First-principles data

When SnNb2O5 (P1, no. 1) is calculated with r²SCAN+rVV10, the V/N is 14.0 A^3/atom.

We ran HSE06+D3 on MnRhO2(SeO3) (P21/c, no. 14) and found that its calculated direct band gap is 0.12 eV and its crystallographic density Dx is 5.86 g/cc.

We ran r²SCAN+U+rVV10 on Fe2OCl4 (C2/m, no. 12) and found that its G is 11 GPa and its Young's modulus (Y) is 28 GPa.

We ran HSE06 on Ag2RhF6 (P42/mnm) and found that its calculated direct band gap is 0.98 eV.

We ran r2SCAN on NiGa2ZrN4 (Pmmm, no. 47) and found that its formation enthalpy is -0.74 eV per atom.

When V2MoO5 (C2/c, no. 15) is calculated with r²SCAN+U, the magnetization M is 0.00 μB per atom.

We ran r²SCAN+rVV10 on AcSbS3 (C2/c, no. 15) and found that its formation enthalpy is -1.44 eV per atom.

We ran r2SCAN on Ir2Zn3Sn5 (P-3m1, no. 164) and found that its formation enthalpy is -0.16 eV per atom.